1. Ti3VB4 [Cm], +0.75% uniaxial strain along [100]: DFT (r2SCAN) mean atomic volume 10.2 A^3/atom
2. monoclinic YCoF5 [C2/c]: DFT (PBEsol) theoretical band gap 0.25 eV
3. orthorhombic W3CrB4 [Imm2], -1.5% uniaxial strain along [100]: DFT (r2SCAN) mean atomic volume 9.8 A^3/atom
4. trigonal Zr3TaC2 [P-3m1]: HSEsol+SOC theoretical band gap 0.00 eV
5. rhombohedral CaCo3SiGe3O12 [R-3]: MS1 total magnetic moment per atom 0.45 Bohr magnetons per atom
6. tetragonal ordered GeS0.5Te0.5 [I-42d]: DFT (PBEsol) average DOS within approximately ±0.2 eV of the Fermi level 0.372 states/eV per atom
7. orthorhombic NiPd3Au3Al [C222]: EAM (force field) (remark: doubtful: it relaxed to a cell whose proportions differ from the given one's by over 8%) mean atomic volume 15.4 A^3/atom
8. monoclinic Ta2Co7 [C2/m]: DFT (PBEsol) (remark: doubtful: it relaxed to a cell whose proportions differ from the given one's by over 8%) formation enthalpy -0.18 eV/atom
9. triclinic ordered AlTeBr0.25Cl0.25I0.5 [P1]: DFT (LDA) theoretical direct gap Eg,dir 1.881 eV
10. hexagonal Y3FeGa5 [P-62m]: DFT (r2SCAN) (remark: doubtful) lowest optical-branch frequency at the BZ center (negative for an imaginary mode) -361.6 cm⁻¹
11. trigonal Cd3Hg3Se5Te [P3m1]: SG4 formation enthalpy -0.33 eV/atom
12. Fe4CoPt3B4 [Amm2]: DFT (r2SCAN) formation enthalpy -0.12 eV/atom
13. ScInSe2 [R-3m], on the lattice of DyInSe2: SevenNet-0 (machine-learned potential) bulk modulus K 30 GPa
14. rhombohedral RaSnCl6 [R-3]: PET-MAD-S 1.6 (machine-learned potential) mean atomic volume 27.7 A^3/atom
15. monoclinic ordered BiSbTe1.5S1.5 [Pm]: HSE06+D3 Sb-site bond distance averaged over the first neighbor shell 2.867 angstrom
16. monoclinic Na6CdSn2 [C2/m], -1% biaxial strain in the (100) plane: DFT (r2SCAN) average DOS within approximately ±0.2 eV of the Fermi level 0.086 states/eV per atom, E_strained − E_unstrained 1.062 meV/atom, mean biaxial stress (tension positive) -0.483 GPa
17. α-PbO2-type SnO2: DFT (PBEsol) absorption edge at α = 10 μm⁻¹ 3.409 eV, reflectivity R(λ = 589 nm) 15.38 %, n at 589 nm 2.274, Im(ñ) at 589 nm 0.175, n at 193 nm 2.248, Im(ñ) at 193 nm 0.741 [experimental value: SnO2 (P42/mnm): refractive index 2.09 (at 589 nm)]
18. tetragonal Hf2ZrNi4As4 [I-42m]: DFT (r2SCAN) theoretical band gap 0.66 eV
19. trigonal CuGeF6 [P-3]: DFT (PBEsol) (remark: doubtful) mean atomic volume 12.6 A^3/atom
20. cubic RbCaRhF6 [F-43m]: MN15-L (remark: doubtful) hole effective mass mh* harmonically averaged over directions 4.981 m_e
21. trigonal ordered Ba0.5Sr0.5Sc2O4 [P-31m]: DSH theoretical band gap 6.89 eV
22. Ti2CoPt2Si4 [P-3m1]: hybrid DFT (HSE06) mean atomic volume 15.4 A^3/atom
23. monoclinic BaGaP2O8 [C2/m]: DFT (PBEsol) formation enthalpy -2.36 eV/atom
24. orthorhombic CdV2O6 [Amm2]: PBEsol+SOC theoretical direct gap Eg,dir 1.641 eV